## As4 Ga2 Ge1 Hg1(100) surface (I-42m)
r²SCAN+rVV10 results
surface energy: 0.8 J/m²

## NaGdTi2O6 (Pmn21)
r²SCAN+U results
lowest optical vibration at Γ: 95 cm⁻¹

## Au1 Cd1 Ce1 (P-62m)
DFT-r2SCAN results
remark: the magnetic order is undecided
net moment: 0.4 μB per atom

## filled β-Mn-type Mo3Pd2N
r²SCAN, for the best-conducting or the mean polarisation results
energy of the lowest plasmon for the best-conducting or the mean polarisation: 11.60 eV

## inverse perovskite Ba3PbO
r²SCAN+rVV10 results
width of the hyperbolic range of photon energy: 0.00 eV
chroma C*: 8
lightness L*: 70.3
redness a*: -3
yellowness b*: 8
share of sunlight that a flat surface absorbs: 60 %

## KAuSe (Cmcm)
DFT-HSE06 results
calculated band gap: 2.7 eV

## O6 Sc1 V2 (Cm)
r²SCAN+U with independent particles and r²SCAN+U's gap, at long wavelengths results
long-wave birefringence by independent particles: 0.318
long-wave refractive index by independent particles: 2.54

## Gd2H4S (R-3m)
DFT-HSE06 results
calculated least direct gap: 2.22 eV
calculated band gap with spin-orbit coupling: 2.00 eV